Calculated properties

According to PW91, a neutral native arsenic interstitial in In3Ga3PAs5 (P3m1, #156) (36-atom cell, from the pure elements) (remark: doubtful: it includes the strain energy of another functional's geometry) has a formation enthalpy of 2.78 eV.
According to PBE0, CuAgBr2 (P-4m2, #115) has a calculated band gap Eg of 2.03 eV.
At the LAK level, a sheet of SnBiSbTe4 (R3m, #160) (1 layer) (remark: doubtful) shows an IP of 4.93 eV.
At the PET-OMat-S (machine-learned potential) level, a neutral silicon-site vacancy (next to 4 Si) in ordered Ge0.25Si0.75 (Amm2, #38) (under +0.75% of biaxial strain in the (11-20) plane, 32-atom cell, Ge-rich) shows a formation enthalpy of 3.42 eV.
According to DFT-PBEsol, a (010) film of FeB4 (about 8 Å thick, with P for the outermost B) has a total magnetic moment per atom of 0.13 Bohr magnetons per atom.
At the GFN1-xTB (tight binding) level, CuTi2S4 (I41/amd) shows a density of electronic states g(E) within roughly 0.4 eV on either side of the Fermi level of 1.010 states/eV per atom.
At the DFT-r2SCAN level, a (110) slab of half-Heusler TiNiSi (3.9 Å film) (remark: doubtful: it includes the strain energy of another functional's geometry) shows a surface energy σ of 2.41 J/m².
According to DFT-PBE, a (010) slab of RuPdGe2 (Pmn21, #31) (17.4 Å film) has a work function Φ of 4.69 eV.
According to DFT-r2SCAN, GaAlPSb (R3m, #160) (remark: doubtful) has a density of electronic states g(E) within roughly 0.4 eV on either side of the Fermi level of 0.031 states/eV per atom.
According to r2SCAN+rVV10, WRuN (P4/nmm) has a density of electronic states g(E) within roughly 0.2 eV on either side of the Fermi level of 0.666 states/eV per atom.
At the DFT-PBEsol level, Sc5GaN6 (C2/m, #12) shows a mean nearest-neighbour (NN) distance of scandium for a coordination number of 6 of 2.224 Å.
According to SCAN, a (001) slab of rock-salt MgSe (13.6 Å film) has an IP of 5.56 eV.
According to PET-OMat-S (machine-learned potential), ordered Mg3Sb0.5As1.5 (R-3m, #166) has a modulus of rigidity (Hill average) of 27.04 GPa, a VRH-averaged elastic modulus E of 67.56 GPa, a maximum zone-centre phonon frequency ω_max of the modelled cell of 326.8 1/cm, a νH of 0.249, a longitudinal wave velocity of the polycrystalline aggregate of 5.000 km/s and an isotropic aggregate VS of 2.890 km/s.
At the LAK level, a sheet of 1T-HfSe2 (P-3m1) (1 layer) shows a conduction band minimum below the vacuum level of 4.82 eV.
At the MACE-MPA-0 (machine-learned potential) level, HfTa4C5 (R-3m) shows a ΔHf of -0.75 eV/atom.
At the r2SCAN+D3(BJ) level, cubic perovskite CaSnO3 (Pm-3m) shows a longitudinal wave velocity of the polycrystalline aggregate of 7.577 km/s, an isotropic aggregate VS of 4.240 km/s and a Debye characteristic temperature from elastic data of 599.3 K. In experiments on CaSnO3 (orthorhombic, Pnma), the longitudinal speed of sound is 6.97 km/s (polycrystal) and the transverse speed of sound is 4.02 km/s (polycrystal).